{"compound": "LaVNbO6", "space_group": "C2", "method": "DFT (r2SCAN)", "largest spin moment on one atom [μB]": 0.980}
{"compound": "Mg4ScCrO7", "space_group": "P63/mmc", "method": "DFT (r2SCAN)", "largest spin moment on one atom [μB]": 2.890}